Simulation summary

According to HSE06, Au replacing Hg (Au_Hg) in tetragonal HgBa2 (space group I4/mmm, no. 139) (1 in 9) has a mean density of states in a window of roughly ±0.4 eV centred on E_F of 0.824 states/eV per atom.

At the AK13 level, Ca replacing Te (Ca_Te) (site 2 of 3) in α-As2Te3 (1 in 18) shows a computed gap between the highest occupied and lowest unoccupied levels of 0.166 eV.

According to DSH, Ge replacing O (Ge_O) (3-fold site) in baddeleyite-type TiO2 (12.5% Ge) has a computed widest band gap in the vicinity of the Fermi level of 1.812 eV and a computed gap between the highest occupied and lowest unoccupied levels of 1.060 eV. In experiments on TiO2 (TiO2(B)), the band gap is 3.0 eV (n-type).

At the r2SCAN+D3(BJ) level, Ga substituting for Si in SiP2O7 (space group P21/c) (1 in 4) shows a substitution energy of 4.53 eV.

According to HSE06, the (100) surface plane of orthorhombic MoHfGe (space group Pnma, no. 62) (10.4 Å film) has a mean density of states in a window of roughly ±0.2 eV centred on E_F of 0.412 states/eV per atom.

According to v2-sregTM, the (100) surface plane of tetragonal Ga2Zr2Hf (space group P4/mbm, no. 127) (7.2 Å film) has a mean density of states in a window of roughly ±0.2 eV centred on E_F of 1.400 states/eV per atom.

At the PBEsol level, Pb replacing Al (Pb_Al) in high-temperature hexagonal Al2BaO4 (8.33% Pb) shows a total spin magnetic moment of the cell of 1 μ_B and a largest atomic spin magnetic moment of 0.182 μ_B.

At the r2SCAN level, In substituting for Sc in ScCoBN (space group P4/nmm) (1 in 8) shows a substitution energy of 5.05 eV.

According to PBEsol, Ba2Sr2Au2O (space group I4/mmm) has a mean density of states in a window of roughly ±0.4 eV centred on E_F of 0.639 states/eV per atom.

According to LDA, the (110) surface plane of tetragonal PtTa (space group P4/nmm, no. 129) (7.1 Å film) has a work function Φ of 4.65 eV.

According to HSE06, the (11-20) surface of SnGe4S4Te (space group R3m) (5.8 Å film) has a computed direct band gap of 1.004 eV.

According to PET-OMat-S (machine-learned potential), rhombohedral CuAg (space group R-3m, no. 166) has an elastic stiffness coefficient c44 of 22.84 GPa and an isotropic Poisson ratio (VRH) of 0.378.

At the HISS level, monoclinic HfIn2SiO7 (space group Cm, no. 8) shows a computed direct band gap of 5.400 eV and a hole effective mass (harmonic mean over directions) of 2.491 m_e.

According to PET-OMat-S (machine-learned potential), the (001) surface plane of orthorhombic CuKS (space group Pnma, no. 62) (6.2 Å film) has a surface formation energy of 0.19 J/m2.

At the evGW@r2SCAN level, monoclinic Sn3ZrS4Se4 (space group C2/m, no. 12) shows a computed widest band gap in the vicinity of the Fermi level of 0.927 eV and a computed gap between the highest occupied and lowest unoccupied levels of 0.927 eV.

According to TASK, Br replacing S (Br_S) (3-fold site) in Chevrel-phase Mo3S4 (1 in 16) has a computed widest band gap in the vicinity of the Fermi level of 0.697 eV and a computed gap between the highest occupied and lowest unoccupied levels of 0.000 eV. In experiments on undoped Mo3S4 (Mo6PbS8 type, R-3), the band gap is 0 eV (a metal, no gap).

According to r2SCAN0, a neutral Pb vacancy (V_Pb) in trigonal IrPbCsH6 (space group P3m1, no. 156) (72-atom cell) has a computed widest band gap in the vicinity of the Fermi level of 1.691 eV.

At the HSE06 level, orthorhombic Zr3Nb2HfGeSi2 (space group Amm2, no. 38) shows a computed E_gap of 0.00 eV.

At the r2SCAN+rVV10 level, trigonal SrSbAsO6 (space group P312, no. 149) shows an atomic volume of 13.3 Å³ per atom.

According to HSEsol, tetragonal NiZrGe (space group P4/nmm, no. 129) has a mean density of states in a window of roughly ±0.2 eV centred on E_F of 0.323 states/eV per atom.

According to optB88-vdW, CaGe2O5 (space group P-1) has a computed widest band gap in the vicinity of the Fermi level of 2.806 eV and a computed gap between the highest occupied and lowest unoccupied levels of 2.806 eV.

According to r2SCAN+rVV10, Bi substituting for Sn in Cs2Au2SnS4 (space group C2/c) (1 in 4) has a total spin magnetic moment of the cell of 1 μ_B and a largest atomic spin magnetic moment of 0.158 μ_B.

According to r2SCAN, the (001) surface plane of monoclinic RhSc2GeSi (space group C2/m, no. 12) (8.4 Å film) has a computed E_gap of 0.00 eV.

According to PBEsol+DMFT, a neutral Cu vacancy (V_Cu) in rhombohedral CuNiCo4 (space group R3, no. 146) (24-atom cell) has a largest screened d-shell local moment in the paramagnetic phase of 1.098 μ_B and a largest instantaneous d-shell moment m_inst of 1.700 μ_B.